Simulation summary

We ran DFT (r2SCAN) on spinel Sn3N4 (Fd-3m) and found that its net spin moment is 0.0 Bohr magnetons per atom. When the TaFeRuAl(331) surface (F-43m) (spin-paired calculation) is calculated with DFT (r2SCAN) (remark: may be polar), the γ<sub>surf</sub> is 3.4 J m⁻². We ran r2SCAN+U+rVV10 on CuCr<sub>2</sub>O<sub>6</sub>(OH)<sub>2</sub> (P2<sub>1</sub>/c) and found that its modulus of rigidity is 18 GPa and its modulus of elasticity is 45 GPa. We ran DFT (r2SCAN) on CaSO3 (P21/c) and found that its modulus of rigidity is 25 GPa and its modulus of elasticity is 67 GPa. When Cs<sub>5</sub>Cu<sub>3</sub>Sn<sub>2</sub>S<sub>8</sub> (P1) is calculated with r2SCAN+rVV10, the cell volume per atom is 31 Å³ per atom. We ran DFT (r2SCAN) on LuPuO<sub>4</sub> (Fddd) and found that its ΔE<sub>f</sub> is -3.5 eV/atom. When TaWMo (I4mm) is calculated with DFT (r2SCAN), the cell volume per atom is 16 Å³ per atom. We ran DFT (r2SCAN) on the Ca<sub>2</sub>AlTaO<sub>6</sub>(02-21) surface (R-3) and found that its γ<sub>surf</sub> is 1.5 J m⁻². We ran DFT (r2SCAN) on Ba<sub>26</sub>LaO<sub>27</sub> (Fm-3m) and found that its net spin moment is 0.0 Bohr magnetons per atom. When the (301) surface of ZrWMo (Imma) is calculated with DFT (PBEsol), the γ<sub>surf</sub> is 3.2 J m⁻². We ran hybrid DFT (HSE06) on CaTc<sub>2</sub>O<sub>8</sub> (P-3m1) and found that its theoretical electronic band gap is 4.8 eV. When Ba7Fe8CrAs16O44 (Pm) is calculated with r2SCAN+U (remark: the magnetic order is undecided), the maximum local magnetic moment is 3.73 μB, the magnetization is 0.04 T and the energy gain of the FM state over the most stable alternative spin configuration is -171 meV per magnetic atom. When Zr<sub>4</sub>O (P6<sub>3</sub>/mmc) is calculated with DFT (r2SCAN), the ΔE<sub>f</sub> is -1.1 eV/atom. We ran PET-MAD, on structures that it relaxed and DFT didn't on the (110) surface of IrN4F2 (I41/a) (remark: on (110), next to F and Ir) and found that its activation energy for dissociative chemisorption of H<sub>2</sub>(g) (ML potential energies and geometries) is 0.16 eV, its energy barrier for H<sub>2</sub>(ads) dissociation from a machine learning force field (MLFF), with structures optimised by the same model is 0.36 eV, its MLIP transition-state energy for H<sub>2</sub> dissociation on MLIP-relaxed structures is 0.16 eV and its machine-learned force field (MLFF) energy of side-by-side H<sub>2</sub> dissociation products at MLFF-optimized geometries is 0.06 eV. We ran r2SCAN+rVV10 on PdSiSe3 (P4/mnc) and found that its ΔE<sub>f</sub> is -0.4 eV/atom. We ran r2SCAN+rVV10 on TaNS (P2<sub>1</sub>3) and found that its calculated density is 8.87 g cm⁻³, its formation energy with respect to competing phases is 72 meV per atom and its cohesive energy (E<sub>coh</sub>) is 6.60 eV/atom. We ran DFT (r2SCAN) on Cu in dilute solid solution in ZrTiTaW<sub>2</sub>C<sub>5</sub> (P3m1) and found that its copper heat of solution is 2.33 eV, its solution energy of Cu referenced to its chemical potential at saturation is 2.33 eV, its misfit volume of Cu is -1.2 Å3 and its heat of solution at saturation minus that from the element is 0.00 eV. We ran r2SCAN+rVV10 on Ac<sub>2</sub>C<sub>2</sub>N (P4/nmm) and found that its calculated density is 8.22 g cm⁻³, its formation energy with respect to competing phases is 89 meV per atom, its cohesive energy (E<sub>coh</sub>) is 6.19 eV/atom and its Fermi-level density of states is 0.22 per eV per atom. When chromium(IV) oxide (Pbca) is calculated with DFT (r2SCAN), the maximum local magnetic moment is 1.81 μB, the magnetization is 0.79 T and the energy gain of the FM state over the most stable alternative spin configuration is 67 meV per magnetic atom. Experimentally, CrO2 (rutile, P42/mnm) has a saturation magnetisation of 0.647 T (293 K). We ran DFT (r2SCAN) on LiNiCuSi (F-43m) and found that its modulus of rigidity is 71 GPa and its modulus of elasticity is 183 GPa. When Cd<sub>4</sub>ZnSe<sub>5</sub> (R3m) is calculated with r2SCAN+rVV10, the calculated density is 5.56 g cm⁻³, the formation energy with respect to competing phases is 17 meV per atom and the cohesive energy (E<sub>coh</sub>) is 2.77 eV/atom. When AgZn<sub>2</sub>AlO<sub>4</sub> (Pmn2<sub>1</sub>) is calculated with DFT (r2SCAN), the cell volume per atom is 12 Å³ per atom. We ran r2SCAN+rVV10 on BaTa2S4 (Pbcm) and found that its ΔE<sub>f</sub> is -1.6 eV/atom. When tetragonal BaTiO3 (P4mm) is calculated with DFT (r2SCAN), the calculated density is 5.97 g cm⁻³, the formation energy with respect to competing phases is -38 meV per atom and the cohesive energy (E<sub>coh</sub>) is 6.44 eV/atom. As measured, it has a density of 6000 kg/m³, or 6 g/cm³ (tetragonal).